Computed values

crystal	system	theory	remark	result
copper (111) surface, bare before adsorption, with 18.2 × 10¹⁴ Cl atoms/cm² adsorbed	reaction 1/2 Cl2(g) → Cl(surface), 0.66 nm² surface cell	r²SCAN+rVV10	this method missed its lab check; a rebuilt layer, which a real surface needn't reach; r2SCAN+rVV10's magnetism here may be an artefact	mean reaction energy (from zero up to this coverage) -1.53 eV; mean reaction energy (from 13.7 per nm² up to this coverage) -1.22 eV
aluminum (100) surface, bare before adsorption, with 12.6 × 10¹⁴ F atoms/cm² adsorbed	reaction 1/2 F2(g) → F(surface), 1.27 nm² surface cell	r²SCAN+rVV10	this method missed its lab check; a rebuilt layer, which a real surface needn't reach	mean reaction energy (from zero up to this coverage) -4.89 eV; mean reaction energy (from 9.4 per nm² up to this coverage) -5.21 eV
amorphous HfO<sub>2</sub> surface with an initial OH density of 6.7 nm⁻², after uptake of 5.0 HCl nm⁻²	reaction HCl(g) → HCl(surface, split or whole), 1.20 nm² surface cell	rev-vdW-DF2//r²SCAN+rVV10	not checked against measurements; a rebuilt layer, which a real surface needn't reach; one patch of a glass that a learned potential made	mean reaction energy (from zero up to this coverage) -1.10 eV; mean reaction energy (from 3.3 per nm² up to this coverage) -0.74 eV
Si(110) bearing one H per top Si atom, following adsorption of 3.2 H per nm²	reaction H(g) → H(surface), 1.25 nm² surface cell	RPBE//r²SCAN+rVV10	r2SCAN+rVV10 missed its lab check on metals; a rebuilt layer, which a real surface needn't reach	mean reaction energy (from zero up to this coverage) -2.12 eV
initially bare amorphous Al<sub>2</sub>O<sub>3</sub> slab with 9.9 O/nm² removed and 2 F added in place of each	reaction O(surface) + F2(g) → 2 F(surface) + 1/2 O2(g), 1.11 nm² surface cell	HSE06//r²SCAN+rVV10	not checked against measurements; a rebuilt layer, which a real surface needn't reach; one patch of a glass that a learned potential made; the slab may be too thin	mean reaction energy (from zero up to this coverage) -4.82 eV
initially clean bixbyite In<sub>2</sub>O<sub>3</sub>(111) with 5.1 O atoms per nm² each replaced by 2 Cl	reaction O(surface) + Cl2(g) → 2 Cl(surface) + 1/2 O2(g), 1.78 nm² surface cell	HSE06//r²SCAN+rVV10	not checked against measurements; a rebuilt layer, which a real surface needn't reach	mean reaction energy (from zero up to this coverage) -0.99 eV
initially clean anatase TiO<sub>2</sub>(101) after adsorption of 5.2 HBr/nm²	reaction HBr(g) → HBr(surface, split or whole), 1.16 nm² surface cell	HSE06//r²SCAN+rVV10	not checked against measurements	mean reaction energy (from zero up to this coverage) -1.00 eV; mean reaction energy (from 3.4 per nm² up to this coverage) -1.04 eV